compound; symmetry; case; experiment; functional; remark; result
Cs₂MoCl₄I₂; I4/mmm, No. 139; neutral vacancy on the Cl sublattice (V(Cl)), 36-site supercell, all Δμ = 0 relative to the elemental phases; -; GGA-PBEsol; -; E_form 1.92 eV
La₂Ag₂SiSn(112̄0) surface; P3m1, No. 156; film 7.0 angstroms in thickness; -; SG4; doubtful: it includes the strain energy of another functional's geometry; surface energy σ 1.20 J/m²
Ga2Al4N3As3; P3m1; neutral Ga vacancy (4-fold site), 36-atom cell; -; optB88-vdW; -; mean density of states in a window of roughly ±0.4 eV centred on E_F 0.131 states/eV per atom
SnSb4Te7; P-3m1; -; a = 4.295, c = 23.973 Å; r²SCAN+rVV10; -; "cell length a 4.317 Å; c 24.20 Å"
ScIn₃Si₄O₁₄; R3̄m, No. 166; -; -; r²SCAN; -; average electron effective mass 0.36 m_0
LiTlCl₄; C2/m, No. 12; -; -; r²SCAN+D3(BJ); -; "computed largest spacing between adjacent energy levels near the Fermi level 2.472 eV; computed energy of the lowest unoccupied state relative to the highest occupied state 2.472 eV"
Zr3N4; R-3m; (11-20) surface, 5.1 Å film; -; HISS; -; valence band maximum below the vacuum level 3.89 eV
Mg₂Sc₃Ag; P4/mmm, No. 123; neutral H interstitial defect (Hᵢ), 24-atom supercell; -; GGA-PBEsol; -; mean density of states in a window of roughly ±0.4 eV centred on E_F 1.013 states/eV per atom
TiRu₄Al₃; I4/mmm, No. 139; Co incorporated on the Ru sublattice (Co(Ru)), on 1 of 16 sublattice sites; -; GGA-PBEsol; -; mean density of states in a window of roughly ±0.4 eV centred on E_F 0.667 states/eV per atom
Au₂Bi₃; P6₃/mmc, No. 194; neutral H interstitial defect (Hᵢ), 30-atom supercell; -; r²SCAN; -; mean density of states in a window of roughly ±0.4 eV centred on E_F 0.359 states/eV per atom
Ni₆Ag₂Co₃CuSn₄; Cm, No. 8; -; -; PET-OMat-S (machine-learned potential); -; "v_t (polycrystal) 2.107 km/s; Debye temperature from elastic constants 293.1 K"
In₅Sn₆; C2/m, No. 12; -; -; PET-OMAD-S (machine-learned potential); "doubtful: it relaxed to a cell whose proportions differ from the given one's by over 8%; without LO-TO splitting"; ω_max(Γ) 139 cm^-1